6-layer stack of BN in Ab Bc Ca Ab Bc Ab stacking, stacking listed bottom to top, anions in uppercase by optB86b-vdW (remark: not checked against measurements) => lattice constant set equal to that of the freestanding monolayer 2.510 angstrom, ΔV (top vacuum − bottom vacuum) 438.2 mV, out-of-plane polarization P_2D (positive upward) 3.88 pC/m
monolayer AgInP2Se6 with a CuInP2S6-type structure, polarization down, relaxed from polar initial positions by LDA (remark: not checked against measurements) => in-plane lattice parameter a 6.376 angstrom, height difference h between the uppermost and lowermost atomic planes 3.48 angstrom, out-of-plane polarization P_2D (positive upward) -0.040 pC/m, step in the planar-averaged electrostatic potential, upper vacuum minus lower -0.004 V
bilayer of GaSe-type In2SSe (S-In-In-Se from the bottom) sliding from AbbA BccB to AbbA CaaC stacking, stacking listed bottom to top, anions in uppercase by r2SCAN+rVV10 => lattice constant set equal to that of the freestanding monolayer 3.930 angstrom
6-layer WS2 in AbA BcB CaC BcB AbA BcB stacking, stacking listed bottom to top, anions in uppercase by r2SCAN+rVV10 => lattice constant set equal to that of the freestanding monolayer 3.173 angstrom, ΔV (top vacuum − bottom vacuum) -52.4 mV, out-of-plane polarization P_2D (positive upward) -0.464 pC/m
two MoSSe layers sliding from AbA BcB to AbA CaC stacking, the top one Se-Mo-S and the bottom one S-Mo-Se from below, -4% equibiaxial strain, bottom-up stacking notation, uppercase anions by optB86b-vdW (remark: not checked against measurements) => lattice const. (fixed to the 1L value at this strain) 3.096 angstrom, change in the electrostatic potential jump, upper minus lower vacuum 42.4 mV, switchable P_2D (half the absolute change in vertical dipole per area) 0.188 pC/m, 2D elastic stiffness c11 (single layer) 172.1 N/m, 2D elastic stiffness c12 (single layer) 35.6 N/m